{"formula": "gas-phase reaction CH3C(O)CHCO → OCCHCO + CH3", "xc": "RPBE//PBE0-D3(BJ)", "remark": "not checked against measurements", "reaction enthalpy Δ_rH at T = 298 K [kJ/mol]": 297.9}
{"formula": "a-InGaZnO (In:Ga:Zn = 3:1:2)", "case": "In atom (bonded to 6 O; 2.29 Å from the defect) at an O vacancy (charge +2; the missing O was bonded to 2 In and 1 Zn; nearest metals Zn at 2.0 Å, In at 2.3 Å, In at 2.6 Å, Ga at 3.2 Å and Zn at 3.3 Å)", "xc": "DFT (r2SCAN)", "remark": "not checked against measurements; a learned potential made the glass; without the cell's charged background, about 0.2 eV higher per unit of positive charge; with the core hole its sign may differ", "In 1s BE shift (initial state only) vs. mean In BE of the defect-free film [eV]": 0.28, "In 1s BE shift (initial state only, same atom, defective minus pristine) [eV]": 0.45}
{"formula": "amorphous SiO2 film surface with an areal OH density of 4.1/nm²", "case": "MoO2Cl2 adsorbed on a full inhibitor layer of trimethoxy(propyl)silane (bound by Si(nPr)(OMe)3 + H* → SiC5H13O2* + CH4O; 2.8 per nm²), 1.45 nm² periodic slab, gas held at 10 Pa", "xc": "transition-state theory on optB88-vdW//r2SCAN+rVV10", "remark": "not checked against measurements; one patch of a glass that a learned potential made; the slab has a lower form; with estimated vibrations", "log₁₀ of the equilibrium fractional surface coverage of the undissociated molecule at 400 °C, reactions excluded": -9.6}
{"formula": "pristine Rh(111)", "case": "O atom (bonded to 3 Rh of the surface) of adsorbed atomic O, at a coverage of 1.01/nm²", "xc": "r2SCAN+rVV10", "distance from O to the nearest surface Rh atom [angstrom]": 1.97, "max. O-Rh bond length (adsorbate-substrate) [angstrom]": 1.98, "vertical distance above the highest heavy atom of the adsorbate-free surface [angstrom]": 1.3}
{"formula": "bare Ru(0001) surface", "case": "HfCl4 adsorbed on a full inhibitor layer of aniline (bound by aniline → C6H6N* + ½ H2; 1.9 per nm²), lateral cell area: 1.57 nm²", "xc": "transition-state theory on rev-vdW-DF2//r2SCAN+rVV10", "remark": "not checked against measurements; with estimated vibrations", "Arrhenius desorption activation energy of the intact molecule at 250 °C [eV]": 2.75, "log10 of the rate coefficient for molecular desorption in s⁻¹ at 150 °C": -15.2, "log10 of the rate coefficient for molecular desorption in s⁻¹ at 250 °C": -8.9, "log10 of the rate coefficient for molecular desorption in s⁻¹ at 350 °C": -4.7}
{"formula": "t-phase ZrO2 (space group P42/nmc) with 6.25 cation% Ge", "case": "lattice-matched to the polar phase's (001) plane under +2% biaxial strain, own minimum-energy orientation, cation disorder from a single Zr30Ge2O64 SQS", "xc": "DFT (PBEsol)", "remark": "not checked against measurements; the tetragonal cell is distorted, and is tetragonal only on average", "calculated E_g (counting any defect levels) [eV]": 4.0}
{"formula": "P21/c phase of Hf0.5Zr0.5O2", "case": "lattice-matched to the polar phase's (111) plane under -1% biaxial strain, own minimum-energy orientation, cation disorder from a single Hf16Zr16O64 SQS", "xc": "DFT (r2SCAN)", "remark": "not checked against measurements; the monoclinic phase is strongly distorted", "film energy relative to the polar orthorhombic phase (Pca2_1) film [meV per formula unit]": 11.8}
{"formula": "wurtzite AlN with Hf on 6.25% of the cation sites and compensating vacancies on 2.08% of the cation sites", "case": "(0001) film at +3% biaxial strain, one quasi-random Al44Hf3N48 cell", "xc": "r2SCAN+rVV10", "mean Z*_⊥(Al), perpendicular to c [e]": 2.57, "mean Z*_∥(Al), parallel to c [e]": 2.76, "mean Z*_⊥(Hf), perpendicular to c [e]": 3.43, "mean Z*_∥(Hf), parallel to c [e]": 4.16, "mean Z*_⊥(N), perpendicular to c [e]": -2.57, "mean Z*_∥(N), parallel to c [e]": -2.79}
{"formula": "cod adsorbed on Pt(111)", "case": "cod: 1,5-cyclooctadiene", "xc": "RPBE//rev-vdW-DF2", "remark": "the same calculation in rev-vdW-DF2 missed its lab check", "energy of adsorption (negative = exothermic) [eV]": -0.17, "E_form using CH4 gas and H2 gas as references [eV]": 9.12}
{"formula": "zinc-blende ZnSe", "sg": "F-43m", "case": "interstitial Ru, with the pure elements as reservoirs", "xc": "r2SCAN with HSE06 band edges", "remark": "a lower state may be missing; not checked against measurements", "energy of defect formation with the Fermi level at the gap centre [eV]": 3.34, "preferred defect charge q with the electron chemical potential at mid-gap [e]": 1}
{"formula": "InGaZnO4 (amorphous, quench rate = 3 K/ps)", "case": "In atom (bonded to 6 O; 3.52 Å from the defect) at an O vacancy holding two H (charge +2; as one H on metal and a hydroxyl; the missing O was bonded to 2 In and 1 Ga; nearest metals Ga at 1.9 Å, In at 2.0 Å, In at 2.3 Å, Ga at 3.3 Å and Zn at 3.6 Å)", "xc": "LAK on r2SCAN geometries", "remark": "such values missed their lab check, which had only other elements; a learned potential made the glass; the sign means little, as η is near 1", "C_Q (e²qQ/h) of ¹¹⁵In [MHz]": -139}
{"formula": "β-Si3N4", "case": "Y-for-Si substitution, charge -2, spin 1/2, about Cs symmetry, nucleus: Si with 4 N at 1.71 to 1.74 Å, 4.63 Å from the atom with the most spin", "xc": "PBEsol on HSE06 geometries", "remark": "this charge is never the stable one; the isotropic part lacks core polarization", "²⁹Si isotropic hf coupling (A_xx + A_yy + A_zz)/3 [MHz]": -104, "²⁹Si anisotropic hyperfine parameter b (with A∥ = a + 2b) [MHz]": -4.37}